Computed values

IrNa4O5 (I4) by DFT (r2SCAN) -> K_0 50 GPa
Ti5GeSi2 (Cmcm) by DFT (r2SCAN) -> K_0 145 GPa
MgLa4Si3O13 (P6_3) by DFT (r2SCAN) -> K_0 126 GPa
Ta6W5Ru (Immm) by DFT (r2SCAN) -> K_0 263 GPa